Within HSE, CdMgSe2 (I-42d) is found to have a formation energy of -1.09 eV per atom.
Ba2GeSe2S2 (P2_1/m) was studied in r²SCAN, where its formation energy equals -1.64 eV per atom.
MnFe2PtNi2 (P2/m) was studied in AM05 (remark: doubtful: it includes the strain energy of another functional's geometry), where its formation energy equals -0.04 eV per atom.
HfTaFe4 (P-3m1) was studied in SCAN+rVV10 (remark: doubtful: it includes the strain energy of another functional's geometry), where its formation energy equals -0.19 eV per atom.
Within r²SCAN, BiAgRbCs (Amm2) is found to have a formation energy of -0.41 eV per atom.
rock-salt HgSe (started as I4/mmm) was studied in LDA, where its formation energy equals -0.12 eV per atom. In the lab, HgSe (sphalerite, F-43m) shows a formation enthalpy of -58.6 kJ/mol.
Within HSE, Al5W2Ti (P4/mmm) is found to have a formation energy of -0.19 eV per atom.
Within MACE-MPA-0 (machine-learned potential), Co4EuAs3 (P4/mmm) is found to have a formation energy of -0.44 eV per atom.